PBEsol run on GaAl2P3 [P3m1, #156], uniaxial strain ε = +0.8% along [0001] finished: lowest Γ-point phonon frequency excluding acoustic modes (imaginary reported as negative) = 83.80 cm-1
PBEsol run on NaLiNb2Se4 [P-3m1, #164] finished: lowest Γ-point phonon frequency excluding acoustic modes (imaginary reported as negative) = 44.01 cm-1, orientationally averaged electronic relative permittivity εr,∞ = 12.64, long-wavelength index of refraction (isotropic average) = 3.555
MACE-MPA-0 (machine-learned potential) run on ZrW2VC4 [C2/m, #12] finished: lowest Γ-point phonon frequency excluding acoustic modes (imaginary reported as negative) = 75.82 cm-1
PBEsol run on galena (PbS) [Fm-3m], +1% biaxial strain in the (110) plane finished: lowest Γ-point phonon frequency excluding acoustic modes (imaginary reported as negative) = 48.79 cm-1
PET-OMat-S (machine-learned potential) run on MgZn2Hg2Te5 [Imm2, #44] finished: lowest Γ-point phonon frequency excluding acoustic modes (imaginary reported as negative) = 23.14 cm-1
PET-OMat-S (machine-learned potential) run on Zr3NbCN3 [Amm2] finished: lowest Γ-point phonon frequency excluding acoustic modes (imaginary reported as negative) = 109.2 cm-1
BLYP run on Pb2NbIrO6 [Fm-3m, #225] finished: lowest Γ-point phonon frequency excluding acoustic modes (imaginary reported as negative) = -129.5 cm-1
SevenNet-l3i5 (machine-learned potential) run on Sc6TaO12 [R-3, #148] finished: lowest Γ-point phonon frequency excluding acoustic modes (imaginary reported as negative) = 112.2 cm-1
PET-OMat-S (machine-learned potential) run on V2FeCo3 [C2, #5] finished: lowest Γ-point phonon frequency excluding acoustic modes (imaginary reported as negative) = 100.2 cm-1
HSE06 run on MoCoSi [P4/nmm, #129] finished: lowest Γ-point phonon frequency excluding acoustic modes (imaginary reported as negative) = 159.3 cm-1
PET-MAD-S 1.6+D3(BJ) (machine-learned potential) run on NaH2I [P21/m, #11] (remark: doubtful) finished: lowest Γ-point phonon frequency excluding acoustic modes (imaginary reported as negative) = 37.78 cm-1
r2SCAN run on Nb5WCr4 [P4/mmm, #123] finished: lowest Γ-point phonon frequency excluding acoustic modes (imaginary reported as negative) = 38.41 cm-1
PBEsol run on SrIrRu [Imma, #74] finished: lowest Γ-point phonon frequency excluding acoustic modes (imaginary reported as negative) = -96.09 cm-1
PBEsol run on Ru2Cu3 [R-3m, #166] finished: lowest Γ-point phonon frequency excluding acoustic modes (imaginary reported as negative) = 72.16 cm-1
PET-OMat-S (machine-learned potential) run on Nb2CrMn3Ir6 [C2/m, #12] finished: lowest Γ-point phonon frequency excluding acoustic modes (imaginary reported as negative) = 75.24 cm-1
MACE-MPA-0 (machine-learned potential) run on Na6CdSn2 [C2/m, #12] finished: lowest Γ-point phonon frequency excluding acoustic modes (imaginary reported as negative) = 37.57 cm-1
PET-OMat-S (machine-learned potential) run on LuNi6Se8 [Fm-3m, #225] finished: lowest Γ-point phonon frequency excluding acoustic modes (imaginary reported as negative) = 59.95 cm-1
MACE-MPA-0 (machine-learned potential) run on Ta2Re7 [P-3m1, #164] finished: lowest Γ-point phonon frequency excluding acoustic modes (imaginary reported as negative) = 72.04 cm-1
PBEsol run on Sr4CoAg3 [R-3m] (remark: not the ground state) finished: lowest Γ-point phonon frequency excluding acoustic modes (imaginary reported as negative) = 47.40 cm-1
PET-OMat-S (machine-learned potential) run on Ca2PtZn2 [Immm, #71] finished: lowest Γ-point phonon frequency excluding acoustic modes (imaginary reported as negative) = 55.43 cm-1
HSE12 run on CaAgBi2 [P4/nmm] finished: lowest Γ-point phonon frequency excluding acoustic modes (imaginary reported as negative) = -46.45 cm-1
SevenNet-l3i5 (machine-learned potential) run on HfNbZn6 [P4/mmm, #123] finished: lowest Γ-point phonon frequency excluding acoustic modes (imaginary reported as negative) = 78.21 cm-1
PET-OMat-S (machine-learned potential) run on WIrNi2 [I4/mmm, #139] finished: lowest Γ-point phonon frequency excluding acoustic modes (imaginary reported as negative) = 123.2 cm-1
PET-OMat-S (machine-learned potential) run on Fe2NiZnP [P4/mmm, #123] (remark: not the ground state) finished: lowest Γ-point phonon frequency excluding acoustic modes (imaginary reported as negative) = -121.5 cm-1